reaction Ru(tmm)(CO)3* → Ru(CH2C(CH)CH2)(CO)3* + H* on Al-terminated RuAl(100) precovered with 16.1 H per nm², 1.61 nm² cell, tmm: trimethylenemethane by harmonic transition-state theory on RPBE//rev-vdW-DF2 (remark: may be too fast, as any rise to the separated fragments isn't counted) => log10 k_fwd (s⁻¹) at 200 °C 1.9, log10 k_fwd (s⁻¹) at 300 °C 3.9, log10 k_fwd (s⁻¹) at 400 °C 5.3
the reaction Ti(N(CH3)2)2Cl2* → Ti(CH3NCH2)(N(CH3)2)Cl2* + H* on Si-terminated C54-TiSi2(111) precovered with 5.1 I per nm², 1.36 nm² cell by optB88-vdW//rev-vdW-DF2 (remark: the same calculation in rev-vdW-DF2 missed its lab check on clean surfaces' barriers) => barrier height from the adsorbed reactant to the transition state 1.23 eV, transition-state energy relative to the gas-phase reactant 0.38 eV
silicon-doped wurtzite Zn₀.₆₇Mg₀.₃₃O (2.08% of the cation sites) with 2.08% compensating cation vacancies, zero pressure, single Zn₃₀Mg₁₆SiO₄₈ SQS realization, uniform (no nucleation or domain walls) switching through the layered hexagonal structure by r²SCAN+rVV10 => average displacement of the anions with respect to the cations 1.193 Å, path-averaged effective charge of an anion -2.00 e
C dangling bond (backed by three Si, a C adatom over a second-layer C) with added H near the interface of nitrided SiO2 on the polar faces of 4H-SiC, depth 0.4 Å in the nitrided amorphous SiO₂ from interface 1 with the Si-face (0001) 4H-SiC by hybrid DFT (HSE06) (remark: one site in one model; the defect moves or rebonds away from this site) => net spin moment of the cell at charge +1 1 Bohr magnetons, largest atomic Hirshfeld spin population, on C, charge state +1 0.65 Bohr magnetons